{"formula": "orthorhombic La3Pd5Si", "sg": "Imma", "case": "r2SCAN structure, axes a < c < b", "xc": "LAK + Boltzmann transport with a constant relaxation time", "remark": "the same calculation in r2SCAN missed its lab check on Hall coefficients for a constant mean free path", "ordinary low-field Hall coefficient RH for B ∥ a at 295 K (negative for electrons) [×10⁻¹⁰ m³/C]": -14.1, "low-field ordinary Hall constant at 295 K for a field applied along the b direction (positive if hole-like) [×10⁻¹⁰ m³/C]": -6.65, "ordinary weak-field Hall coefficient at 295 K with the field along the c axis (negative for electron-like carriers) [×10⁻¹⁰ m³/C]": -8.19, "ordinary ⟨RH⟩ (295 K, B → 0, orientation average) [×10⁻¹⁰ m³/C]": -9.64}
{"formula": "orthorhombic RhGa3", "sg": "Cmcm", "case": "r2SCAN structure, axes a < c < b", "xc": "r²SCAN + spin-orbit coupling + Boltzmann transport with a constant relaxation time", "remark": "the same calculation in r2SCAN missed its lab check on Hall coefficients for a constant mean free path", "ordinary low-field Hall coefficient RH for B ∥ a at 295 K (negative for electrons) [×10⁻¹⁰ m³/C]": 5.32, "low-field ordinary Hall constant at 295 K for a field applied along the b direction (positive if hole-like) [×10⁻¹⁰ m³/C]": 2.96, "ordinary weak-field Hall coefficient at 295 K with the field along the c axis (negative for electron-like carriers) [×10⁻¹⁰ m³/C]": 2.33, "ordinary ⟨RH⟩ (295 K, B → 0, orientation average) [×10⁻¹⁰ m³/C]": 3.54}
{"formula": "orthorhombic Ca3Al2Ge2", "sg": "Immm", "case": "r2SCAN structure, axes a < b < c", "xc": "r²SCAN + spin-orbit coupling + Boltzmann transport with a constant mean free path", "remark": "the same calculation in r2SCAN missed its lab check; a component's sign depends on the scattering that is assumed; so anisotropic that a polycrystal's value can lie far from the mean", "ordinary low-field Hall coefficient RH for B ∥ a at 295 K (negative for electrons) [×10⁻¹⁰ m³/C]": 2.40, "low-field ordinary Hall constant at 295 K for a field applied along the b direction (positive if hole-like) [×10⁻¹⁰ m³/C]": 0.496, "ordinary weak-field Hall coefficient at 295 K with the field along the c axis (negative for electron-like carriers) [×10⁻¹⁰ m³/C]": 4.40, "ordinary ⟨RH⟩ (295 K, B → 0, orientation average) [×10⁻¹⁰ m³/C]": 2.43}
{"formula": "tetragonal LaCoGe3", "sg": "I4mm", "case": "r2SCAN structure", "xc": "HSE06 + Boltzmann transport with a constant relaxation time", "remark": "the same calculation in r2SCAN missed its lab check on Hall coefficients for a constant mean free path", "ordinary low-field Hall coefficient RH for B ∥ a at 295 K (negative for electrons) [×10⁻¹⁰ m³/C]": 0.648, "ordinary weak-field Hall coefficient at 295 K with the field along the c axis (negative for electron-like carriers) [×10⁻¹⁰ m³/C]": 0.859, "ordinary ⟨RH⟩ (295 K, B → 0, orientation average) [×10⁻¹⁰ m³/C]": 0.718}
{"formula": "silver subfluoride (Ag2F)", "case": "r2SCAN structure", "xc": "LAK + Boltzmann transport with a constant mean free path", "remark": "the same calculation in r2SCAN missed its lab check; so anisotropic that a polycrystal's value can lie far from the mean", "ordinary low-field Hall coefficient RH for B ∥ a at 295 K (negative for electrons) [×10⁻¹⁰ m³/C]": -1.55, "ordinary weak-field Hall coefficient at 295 K with the field along the c axis (negative for electron-like carriers) [×10⁻¹⁰ m³/C]": -2.73, "ordinary ⟨RH⟩ (295 K, B → 0, orientation average) [×10⁻¹⁰ m³/C]": -1.95}
{"formula": "CrB-type ZrPd", "case": "r2SCAN structure, axes a < c < b", "xc": "LAK + Boltzmann transport with a constant mean free path", "remark": "the same calculation in r2SCAN missed its lab check; the lattice has imaginary phonons at 295 K in one or more functionals", "ordinary low-field Hall coefficient RH for B ∥ a at 295 K (negative for electrons) [×10⁻¹⁰ m³/C]": -3.98, "low-field ordinary Hall constant at 295 K for a field applied along the b direction (positive if hole-like) [×10⁻¹⁰ m³/C]": 0.916, "ordinary weak-field Hall coefficient at 295 K with the field along the c axis (negative for electron-like carriers) [×10⁻¹⁰ m³/C]": -3.85, "ordinary ⟨RH⟩ (295 K, B → 0, orientation average) [×10⁻¹⁰ m³/C]": -2.31}
{"formula": "tetragonal CaRh2P2", "sg": "I4/mmm", "case": "r2SCAN structure", "xc": "r²SCAN + Boltzmann transport with a constant mean free path", "remark": "this method missed its lab check; the bands' parts of the mean Hall coefficient nearly cancel, so unequal scattering could change even its sign; so anisotropic that a polycrystal's value can lie far from the mean", "ordinary low-field Hall coefficient RH for B ∥ a at 295 K (negative for electrons) [×10⁻¹⁰ m³/C]": 0.987, "ordinary weak-field Hall coefficient at 295 K with the field along the c axis (negative for electron-like carriers) [×10⁻¹⁰ m³/C]": 2.32, "ordinary ⟨RH⟩ (295 K, B → 0, orientation average) [×10⁻¹⁰ m³/C]": 1.43}
{"formula": "orthorhombic HfRhGe", "sg": "Pnma", "case": "r2SCAN structure, axes b < a < c", "xc": "r²SCAN + Boltzmann transport with a constant relaxation time", "remark": "this method missed its lab check on Hall coefficients for a constant mean free path", "ordinary low-field Hall coefficient RH for B ∥ a at 295 K (negative for electrons) [×10⁻¹⁰ m³/C]": -0.101, "low-field ordinary Hall constant at 295 K for a field applied along the b direction (positive if hole-like) [×10⁻¹⁰ m³/C]": 2.36, "ordinary weak-field Hall coefficient at 295 K with the field along the c axis (negative for electron-like carriers) [×10⁻¹⁰ m³/C]": 1.97, "ordinary ⟨RH⟩ (295 K, B → 0, orientation average) [×10⁻¹⁰ m³/C]": 1.41}
{"formula": "L11 silver antimony telluride", "case": "r2SCAN structure", "xc": "LAK + Boltzmann transport with a constant mean free path", "remark": "the same calculation in r2SCAN missed its lab check; without dispersion, so weakly bound layers or chains may lie too far apart; the lattice has imaginary phonons at 295 K in one or more functionals; the mean Hall coefficient's sign depends on the scattering that is assumed", "ordinary low-field Hall coefficient RH for B ∥ a at 295 K (negative for electrons) [×10⁻¹⁰ m³/C]": 13.3, "ordinary weak-field Hall coefficient at 295 K with the field along the c axis (negative for electron-like carriers) [×10⁻¹⁰ m³/C]": 17.3, "ordinary ⟨RH⟩ (295 K, B → 0, orientation average) [×10⁻¹⁰ m³/C]": 14.6}
{"formula": "SrGe2", "sg": "P-3m1", "xc": "PBEsol + Boltzmann transport with electron-phonon scattering", "remark": "the same calculation in r2SCAN missed its lab check on Hall coefficients for a constant mean free path; so anisotropic that a polycrystal's value can lie far from the mean", "ordinary low-field Hall coefficient RH for B ∥ a at 295 K (negative for electrons) [×10⁻¹⁰ m³/C]": 41.8, "ordinary weak-field Hall coefficient at 295 K with the field along the c axis (negative for electron-like carriers) [×10⁻¹⁰ m³/C]": 27.0, "ordinary ⟨RH⟩ (295 K, B → 0, orientation average) [×10⁻¹⁰ m³/C]": 36.9, "295 K Hall mobility calculated from directional means (phonon scattering only) [cm2/V·s]": 83}
{"formula": "IrCuAl2", "sg": "Cmme", "case": "r2SCAN structure, axes a < c < b", "xc": "HSE06 + Boltzmann transport with a constant mean free path", "remark": "the same calculation in r2SCAN missed its lab check; a component's sign depends on the scattering that is assumed; so anisotropic that a polycrystal's value can lie far from the mean", "ordinary low-field Hall coefficient RH for B ∥ a at 295 K (negative for electrons) [×10⁻¹⁰ m³/C]": 27.1, "low-field ordinary Hall constant at 295 K for a field applied along the b direction (positive if hole-like) [×10⁻¹⁰ m³/C]": 3.73, "ordinary weak-field Hall coefficient at 295 K with the field along the c axis (negative for electron-like carriers) [×10⁻¹⁰ m³/C]": -25.7, "ordinary ⟨RH⟩ (295 K, B → 0, orientation average) [×10⁻¹⁰ m³/C]": 1.71}
{"formula": "tetragonal LaNi9Si2", "sg": "I4_1/amd", "case": "r2SCAN structure", "xc": "r²SCAN + Boltzmann transport with a constant mean free path", "remark": "this method missed its lab check; the bands' parts of the mean Hall coefficient nearly cancel, so unequal scattering could change even its sign; so anisotropic that a polycrystal's value can lie far from the mean", "ordinary low-field Hall coefficient RH for B ∥ a at 295 K (negative for electrons) [×10⁻¹⁰ m³/C]": 0.980, "ordinary weak-field Hall coefficient at 295 K with the field along the c axis (negative for electron-like carriers) [×10⁻¹⁰ m³/C]": -3.19, "ordinary ⟨RH⟩ (295 K, B → 0, orientation average) [×10⁻¹⁰ m³/C]": -0.409}
{"formula": "orthorhombic YNiIn2", "sg": "Cmcm", "case": "r2SCAN structure, axes a < c < b", "xc": "r²SCAN + Boltzmann transport with a constant relaxation time", "remark": "this method missed its lab check on Hall coefficients for a constant mean free path", "ordinary low-field Hall coefficient RH for B ∥ a at 295 K (negative for electrons) [×10⁻¹⁰ m³/C]": 2.37, "low-field ordinary Hall constant at 295 K for a field applied along the b direction (positive if hole-like) [×10⁻¹⁰ m³/C]": 2.63, "ordinary weak-field Hall coefficient at 295 K with the field along the c axis (negative for electron-like carriers) [×10⁻¹⁰ m³/C]": 4.33, "ordinary ⟨RH⟩ (295 K, B → 0, orientation average) [×10⁻¹⁰ m³/C]": 3.11}
{"formula": "orthorhombic zirconium diarsenide", "sg": "Pnma", "case": "r2SCAN structure, axes b < a < c", "xc": "r²SCAN + spin-orbit coupling + Boltzmann transport with a constant mean free path", "remark": "the same calculation in r2SCAN missed its lab check; the mean Hall coefficient's sign depends on the scattering that is assumed; so anisotropic that a polycrystal's value can lie far from the mean", "ordinary low-field Hall coefficient RH for B ∥ a at 295 K (negative for electrons) [×10⁻¹⁰ m³/C]": 35.6, "low-field ordinary Hall constant at 295 K for a field applied along the b direction (positive if hole-like) [×10⁻¹⁰ m³/C]": -69.9, "ordinary weak-field Hall coefficient at 295 K with the field along the c axis (negative for electron-like carriers) [×10⁻¹⁰ m³/C]": -18.0, "ordinary ⟨RH⟩ (295 K, B → 0, orientation average) [×10⁻¹⁰ m³/C]": -17.4}
{"formula": "hexagonal YRh2Si", "sg": "P6_3/mmc", "case": "r2SCAN structure", "xc": "r²SCAN + spin-orbit coupling + Boltzmann transport with a constant relaxation time", "remark": "the same calculation in r2SCAN missed its lab check on Hall coefficients for a constant mean free path; a component's sign depends on the scattering that is assumed; so anisotropic that a polycrystal's value can lie far from the mean", "ordinary low-field Hall coefficient RH for B ∥ a at 295 K (negative for electrons) [×10⁻¹⁰ m³/C]": 6.96, "ordinary weak-field Hall coefficient at 295 K with the field along the c axis (negative for electron-like carriers) [×10⁻¹⁰ m³/C]": 17.8, "ordinary ⟨RH⟩ (295 K, B → 0, orientation average) [×10⁻¹⁰ m³/C]": 10.6}
{"formula": "CrB-type niobium monoboride", "case": "r2SCAN structure, axes c < a < b", "xc": "PBEsol + Boltzmann transport with a constant relaxation time", "remark": "the same calculation in r2SCAN missed its lab check on Hall coefficients for a constant mean free path", "ordinary low-field Hall coefficient RH for B ∥ a at 295 K (negative for electrons) [×10⁻¹⁰ m³/C]": -4.56, "low-field ordinary Hall constant at 295 K for a field applied along the b direction (positive if hole-like) [×10⁻¹⁰ m³/C]": -4.07, "ordinary weak-field Hall coefficient at 295 K with the field along the c axis (negative for electron-like carriers) [×10⁻¹⁰ m³/C]": -8.43, "ordinary ⟨RH⟩ (295 K, B → 0, orientation average) [×10⁻¹⁰ m³/C]": -5.68}
{"formula": "Zr2CS MAX phase", "sg": "P63/mmc", "case": "r2SCAN structure", "xc": "r²SCAN + Boltzmann transport with a constant mean free path", "remark": "this method missed its lab check; so anisotropic that a polycrystal's value can lie far from the mean", "ordinary low-field Hall coefficient RH for B ∥ a at 295 K (negative for electrons) [×10⁻¹⁰ m³/C]": -22.5, "ordinary weak-field Hall coefficient at 295 K with the field along the c axis (negative for electron-like carriers) [×10⁻¹⁰ m³/C]": -8.93, "ordinary ⟨RH⟩ (295 K, B → 0, orientation average) [×10⁻¹⁰ m³/C]": -18.0}
{"formula": "orthorhombic Ba3Pt4Al4", "sg": "Cmcm", "case": "r2SCAN structure, axes b < a < c", "xc": "r²SCAN + spin-orbit coupling + Boltzmann transport with a constant relaxation time", "remark": "the same calculation in r2SCAN missed its lab check on Hall coefficients for a constant mean free path", "ordinary low-field Hall coefficient RH for B ∥ a at 295 K (negative for electrons) [×10⁻¹⁰ m³/C]": -13.8, "low-field ordinary Hall constant at 295 K for a field applied along the b direction (positive if hole-like) [×10⁻¹⁰ m³/C]": -11.3, "ordinary weak-field Hall coefficient at 295 K with the field along the c axis (negative for electron-like carriers) [×10⁻¹⁰ m³/C]": 5.06, "ordinary ⟨RH⟩ (295 K, B → 0, orientation average) [×10⁻¹⁰ m³/C]": -6.70}
{"formula": "tetragonal Ca5Ge3", "sg": "I4/mcm", "case": "r2SCAN structure", "xc": "r²SCAN + spin-orbit coupling + Boltzmann transport with a constant relaxation time", "remark": "the same calculation in r2SCAN missed its lab check on Hall coefficients for a constant mean free path; the structure isn't fully relaxed; its Fermi surface is small, so slight doping could change this greatly; a component's sign depends on the scattering that is assumed", "ordinary low-field Hall coefficient RH for B ∥ a at 295 K (negative for electrons) [×10⁻¹⁰ m³/C]": -189, "ordinary weak-field Hall coefficient at 295 K with the field along the c axis (negative for electron-like carriers) [×10⁻¹⁰ m³/C]": -274, "ordinary ⟨RH⟩ (295 K, B → 0, orientation average) [×10⁻¹⁰ m³/C]": -217}
{"formula": "L21 Rh2CuSn", "case": "r2SCAN structure", "xc": "r²SCAN + spin-orbit coupling + Boltzmann transport with a constant mean free path", "remark": "the same calculation in r2SCAN missed its lab check", "ordinary low-field Hall coefficient RH at 295 K (negative for electrons) [×10⁻¹⁰ m³/C]": 4.29}
{"formula": "hexagonal Y5Ir3", "sg": "P6_3/mcm", "case": "r2SCAN structure", "xc": "LAK + Boltzmann transport with a constant mean free path", "remark": "the same calculation in r2SCAN missed its lab check; the structure isn't fully relaxed; the mean Hall coefficient's sign depends on the scattering that is assumed", "ordinary low-field Hall coefficient RH for B ∥ a at 295 K (negative for electrons) [×10⁻¹⁰ m³/C]": -5.01, "ordinary weak-field Hall coefficient at 295 K with the field along the c axis (negative for electron-like carriers) [×10⁻¹⁰ m³/C]": 1.58, "ordinary ⟨RH⟩ (295 K, B → 0, orientation average) [×10⁻¹⁰ m³/C]": -2.81}
{"formula": "CrSi2-type niobium digermanide", "case": "r2SCAN structure", "xc": "HSE06 + Boltzmann transport with a constant mean free path", "remark": "the same calculation in r2SCAN missed its lab check", "ordinary low-field Hall coefficient RH for B ∥ a at 295 K (negative for electrons) [×10⁻¹⁰ m³/C]": 2.42, "ordinary weak-field Hall coefficient at 295 K with the field along the c axis (negative for electron-like carriers) [×10⁻¹⁰ m³/C]": 2.42, "ordinary ⟨RH⟩ (295 K, B → 0, orientation average) [×10⁻¹⁰ m³/C]": 2.42}
{"formula": "LaMgRh", "sg": "Pnma", "case": "r2SCAN structure, axes b < a < c", "xc": "LAK + Boltzmann transport with a constant relaxation time", "remark": "the same calculation in r2SCAN missed its lab check on Hall coefficients for a constant mean free path; so anisotropic that a polycrystal's value can lie far from the mean", "ordinary low-field Hall coefficient RH for B ∥ a at 295 K (negative for electrons) [×10⁻¹⁰ m³/C]": -2.96, "low-field ordinary Hall constant at 295 K for a field applied along the b direction (positive if hole-like) [×10⁻¹⁰ m³/C]": -2.20, "ordinary weak-field Hall coefficient at 295 K with the field along the c axis (negative for electron-like carriers) [×10⁻¹⁰ m³/C]": 2.04, "ordinary ⟨RH⟩ (295 K, B → 0, orientation average) [×10⁻¹⁰ m³/C]": -1.04}
{"formula": "Heusler LuPd2In", "xc": "r²SCAN + Boltzmann transport with electron-phonon scattering", "remark": "this method missed its lab check on Hall coefficients for a constant mean free path; may not be converged; the functionals disagree on the Hall coefficient's sign", "ordinary low-field Hall coefficient RH at 295 K (negative for electrons) [×10⁻¹⁰ m³/C]": 0.137, "phonon-limited Hall mobility μH at 295 K [cm2/V·s]": 0.91}
{"formula": "C36 TiCr2", "case": "r2SCAN structure", "xc": "r²SCAN + Boltzmann transport with a constant relaxation time", "remark": "this method missed its lab check on Hall coefficients for a constant mean free path; the mean Hall coefficient's sign depends on the scattering that is assumed", "ordinary low-field Hall coefficient RH for B ∥ a at 295 K (negative for electrons) [×10⁻¹⁰ m³/C]": 0.783, "ordinary weak-field Hall coefficient at 295 K with the field along the c axis (negative for electron-like carriers) [×10⁻¹⁰ m³/C]": 4.84, "ordinary ⟨RH⟩ (295 K, B → 0, orientation average) [×10⁻¹⁰ m³/C]": 2.13}
{"formula": "B19 MoIr", "sg": "Pmma", "case": "r2SCAN structure, axes b < a < c", "xc": "HSE06 + Boltzmann transport with a constant relaxation time", "remark": "the same calculation in r2SCAN missed its lab check on Hall coefficients for a constant mean free path", "ordinary low-field Hall coefficient RH for B ∥ a at 295 K (negative for electrons) [×10⁻¹⁰ m³/C]": 2.07, "low-field ordinary Hall constant at 295 K for a field applied along the b direction (positive if hole-like) [×10⁻¹⁰ m³/C]": 2.44, "ordinary weak-field Hall coefficient at 295 K with the field along the c axis (negative for electron-like carriers) [×10⁻¹⁰ m³/C]": 1.19, "ordinary ⟨RH⟩ (295 K, B → 0, orientation average) [×10⁻¹⁰ m³/C]": 1.90}
{"formula": "ZrGeTe", "sg": "P4/nmm", "case": "r2SCAN structure", "xc": "PBEsol + Boltzmann transport with a constant mean free path", "remark": "the same calculation in r2SCAN missed its lab check; so anisotropic that a polycrystal's value can lie far from the mean", "ordinary low-field Hall coefficient RH for B ∥ a at 295 K (negative for electrons) [×10⁻¹⁰ m³/C]": -21.2, "ordinary weak-field Hall coefficient at 295 K with the field along the c axis (negative for electron-like carriers) [×10⁻¹⁰ m³/C]": 2.04, "ordinary ⟨RH⟩ (295 K, B → 0, orientation average) [×10⁻¹⁰ m³/C]": -13.5}
{"formula": "Li2AuSn", "sg": "F-43m", "case": "r2SCAN structure", "xc": "HSE06 + Boltzmann transport with a constant mean free path", "remark": "the same calculation in r2SCAN missed its lab check", "ordinary low-field Hall coefficient RH at 295 K (negative for electrons) [×10⁻¹⁰ m³/C]": 2.31}
{"formula": "Ti2CdC", "sg": "P63/mmc", "case": "r2SCAN structure", "xc": "HSE06 + Boltzmann transport with a constant mean free path", "remark": "the same calculation in r2SCAN missed its lab check; a component's sign depends on the scattering that is assumed; so anisotropic that a polycrystal's value can lie far from the mean", "ordinary low-field Hall coefficient RH for B ∥ a at 295 K (negative for electrons) [×10⁻¹⁰ m³/C]": 7.20, "ordinary weak-field Hall coefficient at 295 K with the field along the c axis (negative for electron-like carriers) [×10⁻¹⁰ m³/C]": 0.656, "ordinary ⟨RH⟩ (295 K, B → 0, orientation average) [×10⁻¹⁰ m³/C]": 5.01}
{"formula": "tetragonal Ti2Cu", "sg": "I4/mmm", "case": "r2SCAN structure", "xc": "PBEsol + Boltzmann transport with a constant mean free path", "remark": "the same calculation in r2SCAN missed its lab check", "ordinary low-field Hall coefficient RH for B ∥ a at 295 K (negative for electrons) [×10⁻¹⁰ m³/C]": 2.48, "ordinary weak-field Hall coefficient at 295 K with the field along the c axis (negative for electron-like carriers) [×10⁻¹⁰ m³/C]": -0.400, "ordinary ⟨RH⟩ (295 K, B → 0, orientation average) [×10⁻¹⁰ m³/C]": 1.52}
{"formula": "PtIn2", "sg": "Fm-3m", "case": "r2SCAN structure", "xc": "r²SCAN + Boltzmann transport with a constant mean free path", "remark": "this method missed its lab check", "ordinary low-field Hall coefficient RH at 295 K (negative for electrons) [×10⁻¹⁰ m³/C]": 0.646}
{"formula": "cubic Li2AgSn", "sg": "Fm-3m", "case": "r2SCAN structure", "xc": "LAK + Boltzmann transport with a constant relaxation time", "remark": "the same calculation in r2SCAN missed its lab check on Hall coefficients for a constant mean free path; the lattice has imaginary phonons at 295 K in one or more functionals", "ordinary low-field Hall coefficient RH at 295 K (negative for electrons) [×10⁻¹⁰ m³/C]": 0.865}